Simulation summary

formula; symmetry; case; functional; remark; result
reaction Hf(N(CH3)2)(Cp)* → Hf(Cp)* + N(CH3)2* on Hf/N-terminated HfN(100); -; -; RPBE//rev-vdW-DF2; -; activation barrier from the adsorbed reactant 1.56 eV
P at the Σ13 (320)[001] symmetric tilt grain boundary in fcc Cu; -; solute coverage of one atom per 0.69 nm²; r2SCAN; not checked against measurements; free-surface segregation energy from a substitutional site in bulk Cu (negative if bound) (solute left where the cleavage finds it) -1.36 eV
isolated Mg adatom on Pt(111); -; -; PBEsol; the same calculation in r2SCAN+rVV10 missed its lab check on barriers; hopping diffusion barrier in the easiest direction 0.134 eV
amorphous indium-zinc oxide (2:1 In:Zn); -; hydroxyl's O at interstitial H (charge +1); HSE06 on r²SCAN geometries; "such values missed their lab check; a learned potential made the glass; some sites aren't minima in HSE06; some sites include a lasting rearrangement of the glass"; "size of the quadrupole coupling C_Q of ¹⁷O (mean over 32 sites) 5.28 MHz; size of the quadrupole coupling C_Q of ¹⁷O (lowest of 32 sites) 3.07 MHz; size of the quadrupole coupling C_Q of ¹⁷O (highest of 32 sites) 7.23 MHz; scatter (1σ) of the size of the quadrupole coupling C_Q of ¹⁷O (over 32 sites) 0.94 MHz; size of the quadrupole coupling C_Q of ¹⁷O (mean over the 5 sites where it's bonded to 2 In) 5.36 MHz; size of the quadrupole coupling C_Q of ¹⁷O (mean over the 10 sites where it's bonded to 2 In and 1 Zn) 4.93 MHz"
twin boundary on (44-81) in WC-type TaN; -; -; r2SCAN; "not checked against measurements; a lower structure may exist"; work of separation to the crystal's plain, relaxed faces 4.12 J/m²
reactant adduct of the vapor-phase abstraction step WOCl4 + GeH3 → WOCl3 + GeH3Cl; -; multiplicity: doublet; ωB97X-D3(BJ); -; "entropy at 298 K and 1 bar relative to the separated reactants -138.7 J/(mol K); W-Ge distance (additional bond between the two reactants) 3.08 Å; W-Ge Mayer bond order (additional bond between the two reactants) 0.34; total Hirshfeld charge on the first reactant's atoms -0.09 e; net spin population on the first reactant's atoms 0.34"
nitrided SiO2/Si0.75Ge0.25(110) (strained to Si); -; "Si atom (bonded to 2 Si at 2.35 to 2.37 Å and 1 Ge at 2.42 Å; 0.0 Å from the defect's centre; 0.6 Å into the Si0.75Ge0.25 from the interface) at a Si dangling bond (backed by two Si and one Ge) (charge -1; 0.6 Å into the Si0.75Ge0.25 from the interface) in a stack"; r²SCAN ΔSCF on HSE06 geometries; "atoms' shifts narrowly missed their lab check; one small model of the interface; the frozen core made Si's shifts 12% too large in test molecules"; core-level Si 2p binding-energy shift (relative to the mean line inside the Si0.75Ge0.25 without the defect) -1.37 eV
a-InGaZnO4 (6.9 OH/nm²); -; "band of the symmetric In-O stretch of OH bonded to In and Zr (mixed with the Zr-O stretch of OH bonded to In and Zr; antisymmetric Zn-O stretch of O bonded to two Zn and Zr; one mode per cell) at the reacting site after the step O-ZrCl3* + H2O → O-ZrCl2(OH)* + HCl (earlier: ZrCl4 binds at O-H and loses Cl as HCl), cell area 1.2 nm²"; PBEsol; "not checked against measurements; one small patch, and a learned potential made the glass; other bonds also changed, which the equation doesn't show; the product may have lower forms; less sure, as it couples to atoms that were held"; infrared intensity (per cell, field normal to the surface) 7.7 km/mol
splitting of adsorbed C2H5 into adsorbed CH3CH and one hydrogen adatom on the silicon-terminated (210) face of HfSi (axis lengths b < c < a); -; -; harmonic transition-state theory on r²SCAN+rVV10//rev-vdW-DF2; the same calculation in rev-vdW-DF2 missed its lab check on barriers; "log10 of the forward rate constant in s⁻¹ (200 °C) 6.8; log10 of the forward rate constant in s⁻¹ (300 °C) 7.8; log10 of the forward rate constant in s⁻¹ (400 °C) 8.5; log10 of the backward rate constant in s⁻¹ (300 °C, per site at unit coverages) 3.6"
Ar at the coincidence interface of Mo(110) with TiN(001); -; one solute atom per 0.84 nm², matched at 12:10 surface cells, rotated by 26.2°, TiN strained by -1.9% and -4.1%; r2SCAN; "not checked against measurements; an idealized interface, with no sites tried inside the TiN; the fracture surfaces are metastable"; free-surface segregation energy from a substitutional site in bulk Mo (negative if bound) (solute on the Mo fracture surface) -8.66 eV
reaction MoO2(acac)2* → MoO2(acac)* + acac* on Mo(111); -; acac: acetylacetonate; harmonic transition-state theory on RPBE//rev-vdW-DF2; no saddle, as the path falls straight to the products; "log10 of the forward rate constant in s⁻¹ (200 °C) 10.6; log10 of the forward rate constant in s⁻¹ (300 °C) 11.0; log10 of the forward rate constant in s⁻¹ (400 °C) 11.3"
fluorinated (-111) face of monoclinic-phase HfO2 carrying 18.3 fluorine atoms per square nanometer; -; C atom (bonded to 2 H and C, and to Hf of the surface) of intact adsorbed AlEt3, adsorption density 0.76 nm⁻²; PBEsol ΔSCF on r²SCAN+rVV10 geometries; "its lab check passed, but had no case like this; the surface is metastable, as it has a lower form; partly dissociated, with a bond stretched by over 18%; a bond of the surface opens"; core-level C 1s binding energy (from the vacuum level of the adsorbate-free surface, calibrated to one measured line) 290.26 eV
diamond (C); -; N–H defect pair (N(C)–H(i)), charge +1, C3v symmetry, local vibrational mode: the only one, mainly a stretch of N-H; r2SCAN; -; "share of the mode's kinetic energy (on the defect's H) 0.97; angle of the motion from a ⟨111⟩ direction (for the defect's H) 0 degrees"
Pca2₁ Hf0.5Zr0.5O2 with an uncompensated oxygen-vacancy concentration of 3.12% of the O sublattice; -; (001) growth plane, -2% biaxial strain, disorder represented by a single quasi-random Hf16Zr16O62 supercell; r²SCAN+rVV10; -; "volume per cation site 32.49 Å³; mean polar displacement of the anions from their fluorite sites 0.316 Å; mean in-plane stress (positive if tensile) -9.9 GPa"
rhombohedral BaTiO3; -; Rh at the Ti position; G₀W₀@r²SCAN + r²SCAN relaxation energies; "less sure for a partly filled d or f shell; a charge may not be stable; the host's gap is unsure; not converged with the cell's size; not checked against measurements"; transition level above valence band (0/-1) 1.47 eV
zinc-blende SiC; -; Cl at the C position, net magnetization 1 μB (q = +2), 0 μB (q = +1); HSE06; such values missed their lab check; "relaxation energy (charge +2, from the geometry of charge +1) 0.12 eV; Huang Rhys factor (charge +2, from the geometry of charge +1) 1.3; effective phonon energy (charge +2, along the +2/+1 configuration coordinate) 69 meV; relaxation energy (charge +1, from the geometry of charge +2) 0.12 eV; Huang Rhys factor (charge +1, from the geometry of charge +2) 1.2; effective phonon energy (charge +1, along the +2/+1 configuration coordinate) 67 meV"
otherwise bare InN(10-10); -; "reaction Al(CH3)3(g) + NH2* → NH(Al(CH3)2)* + CH4(g) (exchange with a surface group; the two bonds swap partners) at a surface In atom, H bonded to a neighbouring N, A = 1.61 nm² per cell"; RPBE//r²SCAN+rVV10; "not checked against measurements; the surface rearranged as it relaxed"; "adsorption energy before reaction (negative if bound) -1.26 eV; reaction energy (from the separated reactants to the separated products) -1.65 eV; reaction energy (from the separated reactants to the adsorbed products, before desorption) -1.55 eV; desorption energy of the gaseous product -0.10 eV"
the gas-phase silylation NiCl2 + SiH2Cl2 → Ni(SiHCl2)Cl + HCl; -; -; ωB97M-V//ωB97X-D3(BJ); not checked against measurements; activation enthalpy at 298 K (from separated reactants, triplet path) 111.1 kJ/mol
amorphous ZrO2; -; reaction Zr-O + H2S → Zr-SH + H-O of one molecule with one Zr-O bond, at one 2.01 Å bond picked for a low transition state, with the attacked Zr bonded to 6 O, and the leaving O to 3 Zr at angles of 99° and 151° to the bond; rev-vdW-DF2 on r²SCAN+rVV10 geometries; "the same calculation in r2SCAN+rVV10 missed its lab check on reaction energies; a learned potential made the glass; other bonds change too; the search is unsure in glasses with a metal; the attacked bond doesn't fully break"; reaction energy (from the free gas and the empty glass, negative if favourable) 0.51 eV
[Cu(C2H2N3)(C2H3N3)(H2O)3]⁺ dissolved in water; -; "square pyramidal, doublet, ligand bound by 2 ring N, protonated at ring N; ligand, in any protonation state: 1,2,4-triazole"; ωB97M-V/SMD//B3LYP-D4 with no outer waters; -; "intrinsic atomic orbital charge on Cu 1.39 e; intrinsic atomic orbital charge on the C2H2N3 ligand -0.71 e; intrinsic atomic orbital charge on the C2H3N3 ligand 0.15 e; mean intrinsic atomic orbital charge per water ligand 0.05 e; intrinsic atomic orbital charge on the most positive H 0.440 e; spin population on Cu 0.72"
nonpolar orthorhombic Pbcn polymorph of Hf0.5Zr0.5O2 at cation fractions of 12.5% Al and 6.25% Mo; -; zero external stress, random alloy modelled by one Hf13Zr13Al4Mo2O64 SQS; r2SCAN; not checked against measurements; energy relative to the polar Pca21 phase -23.7 meV per formula unit
CoAl; No. 221; under (112)[-1-11] shear, all other stress components relaxed; r2SCAN; -; "strain normal to the plane (at 21% shear strain) 4.0 %; strain normal to the plane (at 24.5% shear strain) 4.7 %; strain normal to the plane (at 28% shear strain) 5.3 %; strain normal to the plane (at 31.5% shear strain) 5.7 %; strain normal to the plane (at 35% shear strain) 5.8 %"
bilayer of WSiGeN4 (N-Si-N-W-N-Ge-N from the bottom) on WSiGeN4 (N-Ge-N-W-N-Si-N from the bottom) sliding from AbBcBbA BcCaCcB to AbBcBbA CaAbAaC stacking; -; registry given bottom first, anions in caps; LDA; not checked against measurements; "energy of a shear domain wall (Frenkel-Kontorova model) 1.534 eV/nm; energy of a tensile domain wall (Frenkel-Kontorova model) 2.597 eV/nm; width of a tensile domain wall (Frenkel-Kontorova model) 12.20 nm"
O vacancy near the interface of SiO2 on the polar faces of Al0.25Ga0.75N; -; 5.9 Å into the amorphous SiO2 from interface 1, the metal face, (0001), of Al0.25Ga0.75N against SiO2, total charge +1, reaction: among the atoms of Si-H-Si, a step that breaks O-Si and Si-H and forms Ga-O and O-H; HSE06; "one path at one site in one model; a more direct path may be much lower; may include a change elsewhere in the stack; more than one step, with one saddle converged; not checked against measurements"; "forward barrier 3.75 eV; reverse barrier 0.56 eV"